Simulation summary

* bare rutile-phase TiO2 (110) substrate, surface Ti atom (bonded to 5 O, and to O of the adsorbate; 1.0 Å below the adsorbate-free surface's top heavy atom) beside the adsorbed product of the step MeOH → OMe* + H* (MeOH dissociates at a bond to H), adsorption density 0.87 nm⁻²: r2SCAN+rVV10 (remark: the product may have lower forms) shortest Ti-O bond distance 1.96 Å, max. Ti-O bond distance 2.23 Å, titanium–oxygen bond distance to the adsorbate 1.80 Å